Simulation summary

| Formula | Space group | Method | Volume per atom [Å^3/atom] |
|---|---|---|---|
| SrAg₂SbAs | P4/nmm, no. 129 | PBEsol | 23.4 |